1. RhCl⁺ formation from gas-phase RhOCl (e⁻ + RhOCl → RhCl⁺ + O + 2e⁻): ωB97M-V//ωB97X-D3(BJ) (remark: not checked against measurements; unsure, as CCSD(T) disagrees) thermodynamic threshold energy at 0 K 12.55 eV
2. reaction RuH(CO)$_4$(g) + e⁻ → RuH(CO)$_3$⁻(g) + CO⁺(g) + e⁻: PBE0-D3(BJ)//ωB97X-D3(BJ) (remark: not checked against measurements) thermodynamic threshold energy at 0 K 13.31 eV
3. the gas-phase dissociative electron attachment e⁻ + VO2F → VO2 + F⁻: B2GP-PLYP-D3(BJ)//ωB97X-D3(BJ) (remark: not checked against measurements) thermodynamic threshold energy at 0 K 2.75 eV
4. gas-phase dissociative electron attachment e⁻ + Ge(tBu)Cl3 → GeCl3 + tBu⁻: B2GP-PLYP-D3(BJ)//ωB97X-D3(BJ) (remark: not checked against measurements) thermodynamic threshold energy at 0 K 3.33 eV
5. OH⁻ formation from GaCl$_2$(OH) by gas-phase DEA with loss of neutral GaCl$_2$: CCSD(T)//ωB97X-D3(BJ) (remark: not checked against measurements) thermodynamic threshold energy at 0 K 2.57 eV
6. the gas-phase dissociative ionization e⁻ + SbOF → SbO + F⁺ + 2 e⁻: ωB97M-V//ωB97X-D3(BJ) (remark: not checked against measurements) thermodynamic threshold energy at 0 K 22.09 eV
7. GeF(NH$_2$)$_2$⁺ formation from gas-phase GeF$_2$(NH$_2$)$_2$ (e⁻ + GeF$_2$(NH$_2$)$_2$ → GeF(NH$_2$)$_2$⁺ + F + 2e⁻): ωB97M-V//ωB97X-D3(BJ) (remark: not checked against measurements) thermodynamic threshold energy at 0 K 12.63 eV
8. the gas-phase dissociative electron attachment e⁻ + BF2(OH2) → BF(OH2) + F⁻: r2SCAN-D4//ωB97X-D3(BJ) (remark: not checked against measurements; a ligand is only loosely held, with no true bond) thermodynamic threshold energy at 0 K 2.17 eV
9. gas-phase dipolar dissociation e⁻ + Zn(SiH$_3$) → Zn⁺ + SiH$_3$⁻ + e⁻: B2GP-PLYP-D3(BJ)//ωB97X-D3(BJ) (remark: not checked against measurements) thermodynamic threshold energy at 0 K 8.63 eV
10. the gas-phase dissociative electron attachment e⁻ + InH2(OH) → InH2⁻ + OH: r2SCAN-D4//ωB97X-D3(BJ) (remark: not checked against measurements) thermodynamic threshold energy at 0 K 2.50 eV
11. gas-phase dissociative electron attachment e⁻ + YCl2(OiPr) → YCl(OiPr) + Cl⁻: PBE0-D3(BJ)//ωB97X-D3(BJ) (remark: not checked against measurements) thermodynamic threshold energy at 0 K 1.68 eV
12. reaction VO(OH)$_2$(g) + e⁻ → VO(OH)⁺(g) + OH⁻(g) + e⁻: r2SCAN-D4//ωB97X-D3(BJ) (remark: not checked against measurements; an electronic state is unsure) thermodynamic threshold energy at 0 K 11.24 eV
13. gas-phase ion-pair formation e⁻ + InH2(NMe2) → InH(NMe2)⁺ + H⁻ + e⁻: PBE0-D3(BJ)//ωB97X-D3(BJ) (remark: not checked against measurements) thermodynamic threshold energy at 0 K 8.82 eV
14. dissociative electron attachment to gas-phase Si$_2$H$_4$ yielding SiH$_2$⁻ + SiH$_2$, parent molecule: disilene: r2SCAN-D4//ωB97X-D3(BJ) (remark: not checked against measurements) thermodynamic threshold energy at 0 K 1.61 eV
15. gas-phase dissociative ionization e⁻ + Co(CO)(NO)(CNMe) → Co(CO)(CNMe) + NO⁺ + 2 e⁻, CNMe: methyl isocyanide: r2SCAN-D4//ωB97X-D3(BJ) (remark: not checked against measurements; the double hybrid and the other functionals disagree) thermodynamic threshold energy at 0 K 11.94 eV
16. the gas-phase dissociative ionization e⁻ + Rh(cod) → Rh⁺ + cod + 2 e⁻, cod: 1,5-cyclooctadiene: ωB97M-V//ωB97X-D3(BJ) (remark: not checked against measurements; far from the other functionals; an atom's spin-orbit lowering may be too small) thermodynamic threshold energy at 0 K 9.85 eV
17. the gas-phase ion-pair formation e⁻ + Ir(acac)2 → Ir(acac)⁺ + acac⁻ + e⁻, acac: acetylacetonato: B2GP-PLYP-D3(BJ)//ωB97X-D3(BJ) (remark: not checked against measurements) thermodynamic threshold energy at 0 K 9.27 eV
18. SbCl⁺ formation from gas-phase SbHCl (e⁻ + SbHCl → SbCl⁺ + H + 2e⁻): B2GP-PLYP-D3(BJ)//ωB97X-D3(BJ) (remark: not checked against measurements) thermodynamic threshold energy at 0 K 10.77 eV
19. the gas-phase ion-pair formation e⁻ + OsOCl2 → OsOCl⁺ + Cl⁻ + e⁻: B2GP-PLYP-D3(BJ)//ωB97X-D3(BJ) (remark: not checked against measurements; a ground state's spin is unsure) thermodynamic threshold energy at 0 K 9.67 eV
20. the gas-phase dissociative ionization e⁻ + NsBu2 → CH3CH2CH(CH3)NC(CH3)CH2CH3⁺ + H + 2 e⁻, parent molecule: di-sec-butylaminyl radical: B2GP-PLYP-D3(BJ)//ωB97X-D3(BJ) (remark: not checked against measurements) thermodynamic threshold energy at 0 K 9.11 eV
21. gas-phase ion-pair formation e⁻ + InEt → In⁺ + C2H5⁻ + e⁻: PBE0-D3(BJ)//ωB97X-D3(BJ) (remark: not checked against measurements) thermodynamic threshold energy at 0 K 8.06 eV
22. gas-phase dissociative ionization e⁻ + Ru(allyl)2(CO) → Ru(allyl)(CO) + allyl⁺ + 2 e⁻: PBE0-D3(BJ)//ωB97X-D3(BJ) (remark: not checked against measurements) thermodynamic threshold energy at 0 K 10.97 eV
23. the gas-phase ion-pair formation e⁻ + GeF2(OH)2 → GeF2(OH)⁺ + OH⁻ + e⁻: PBE0-D3(BJ)//ωB97X-D3(BJ) (remark: not checked against measurements) thermodynamic threshold energy at 0 K 11.95 eV
24. TiF$_2$Cl⁺ formation from gas-phase TiF$_2$Cl$_2$ (e⁻ + TiF$_2$Cl$_2$ → TiF$_2$Cl⁺ + Cl + 2e⁻): ωB97M-V//ωB97X-D3(BJ) (remark: not checked against measurements) thermodynamic threshold energy at 0 K 13.16 eV
25. gas-phase dissociative ionization e⁻ + ZrMeF → ZrF⁺ + CH3 + 2 e⁻: PBE0-D3(BJ)//ωB97X-D3(BJ) (remark: not checked against measurements; a ground state's spin is unsure) thermodynamic threshold energy at 0 K 9.73 eV
26. gas-phase dissociative electron attachment e⁻ + ZnCl(dmp) → ZnCl⁻ + dmp, dmp: 3-dimethylaminopropyl: ωB97M-V//ωB97X-D3(BJ) (remark: not checked against measurements) thermodynamic threshold energy at 0 K 1.44 eV
27. the gas-phase dissociative electron attachment e⁻ + InMe2(OH2) → InMe2⁻ + H2O: r2SCAN-D4//ωB97X-D3(BJ) (remark: not checked against measurements) thermodynamic threshold energy at 0 K -0.84 eV
28. reaction CFClBr(g) + e⁻ → CClBr⁺(g) + F⁻(g) + e⁻: r2SCAN-D4//ωB97X-D3(BJ) (remark: not checked against measurements) thermodynamic threshold energy at 0 K 9.85 eV
29. the gas-phase dissociative electron attachment e⁻ + n-C3F7I → CF3CFCF2I⁻ (as loosely held pieces) + F, parent molecule: heptafluoro-1-iodopropane: r2SCAN-D4//ωB97X-D3(BJ) (remark: not checked against measurements) thermodynamic threshold energy at 0 K 1.40 eV
30. gas-phase ion-pair formation e⁻ + SbMe2(NCO) → SbMe2⁺ + NCO⁻ + e⁻: ωB97M-V//ωB97X-D3(BJ) (remark: not checked against measurements) thermodynamic threshold energy at 0 K 7.48 eV
31. dissociative electron attachment to gas-phase BFCl$_2$ yielding BCl$_2$⁻ + F: B2GP-PLYP-D3(BJ)//ωB97X-D3(BJ) (remark: not checked against measurements) thermodynamic threshold energy at 0 K 5.81 eV
32. dissociative electron attachment to gas-phase SbOF yielding SbF⁻ + O: r2SCAN-D4//ωB97X-D3(BJ) (remark: not checked against measurements) thermodynamic threshold energy at 0 K 3.50 eV